Calculated properties

Formula	Symmetry	Case	Method	Volume [Å³/atom]
Au4Pb2P3Sb	Cm	+1% uniaxial strain along [100]	PBEsol	22.8
AlGaIn₂O₆	Cm	-	MACE-MPA-0 (machine-learned potential)	12.3
ZnW₆SiSe₆	P6̄	-	PET-OMAD-S (machine-learned potential)	18.4
SnAl₂ZnO₆	P3̄m1	-	MACE-MPA-0+D3(BJ) (machine-learned potential)	11.2
BaSrTi2O6	Cm	+0.5% uniaxial strain along [100]	PBEsol	12.4
Zr₂CaSrO₆	Imm2	-	rigid-ion Morse (force field)	13.6
Mg₃Sr	P6₃/mmc	+1.5% biaxial strain in the (0001) plane	MACE-MPA-0 (machine-learned potential)	30.6
Sn₂Cu₃Ni₃	Pmm2	-1.2% biaxial strain in the (001) plane	LDA	12.5